{"compound": "Co5Te6", "system": "(10-11) film, about 11 Å thick, with S for the outermost Te", "method": "DFT-PBEsol", "mean distance to the closest neighbouring atom [Å]": 2.328, "z_max − z_min of the atomic positions [Å]": 9.196, "distance from a substituted site to the nearest host atom in the film [Å]": 2.115}
{"compound": "trigonal RbCoBiCl6", "space_group": "P312", "method": "DFT-HSE06", "a [Å]": 6.792, "c [Å]": 7.311, "crystal density [g cm⁻³]": 3.218, "mean distance to the closest neighbouring atom [Å]": 2.600, "shortest interatomic distance [Å]": 2.478}
{"compound": "rhombohedral Co3Cu5", "space_group": "R-3m", "method": "DFT-PBEsol", "v_t (polycrystal) [km s⁻¹]": 2.865, "Debye characteristic temperature from elastic data [K]": 429.7}
{"compound": "Ba8AgAs5", "space_group": "I-4", "system": "neutral Ba vacancy (site 2 of 2), 28-atom cell, from the pure elements", "method": "LAK", "remark": "doubtful: it includes the strain energy of another functional's geometry", "ΔE_f [eV]": 2.20}
{"compound": "cubic IrCuAl2", "space_group": "Fm-3m", "method": "optB88-vdW", "mean density of states in a window of roughly ±0.4 eV centred on E_F [states/eV per atom]": 0.374}
{"compound": "monoclinic In6P3AsSb2", "space_group": "Pm", "system": "Si-for-P substitution (SiP) (site 2 of 3), 1 in 6", "method": "DFT-PBEsol", "remark": "doubtful: it includes the strain energy of another functional's geometry", "substitution energy [eV]": 1.19}
{"compound": "Cd3ZnS2Te2", "space_group": "Pm", "system": "neutral Zn vacancy, 32-atom cell", "method": "DFT-r2SCAN", "remark": "doubtful: the result may have an error that comes from the set-up or the analysis", "average nearest-neighbor outward relaxation at the defect site [Å]": -0.041}
{"compound": "hexagonal Ni2Ge (dinickel germanide)", "space_group": "P63/mmc", "system": "Mo-for-Ge substitution (MoGe), 25% Mo", "method": "DFT-r2SCAN", "a [Å]": 4.027, "c [Å]": 5.002, "mean distance between the dopant and its 11 nearest neighbours [Å]": 2.549, "relative variation of the volume per atom [%]": 1.773}
{"compound": "monoclinic Sb2AsSe2", "space_group": "C2/m", "method": "HSE06+D3(BJ)", "calculated energy band gap [eV]": 0.28}
{"compound": "tetragonal LaRu2Ge2", "space_group": "I4/mmm", "method": "HSE12s", "calculated energy band gap [eV]": 0.00}
{"compound": "ScHfAu4", "space_group": "P4/mmm", "system": "(110) surface, 9.9 Å film", "method": "DFT-r2SCAN", "mean distance to the closest neighbouring atom [Å]": 2.845, "distance between the top and bottom atomic planes of the slab [Å]": 7.633, "shortest interatomic distance [Å]": 2.812}
{"compound": "trigonal Ca2CdI6", "space_group": "P-31m", "system": "2D sheet, 2 layers", "method": "rVV10", "remark": "doubtful", "average electron effective mass [m0]": 0.46}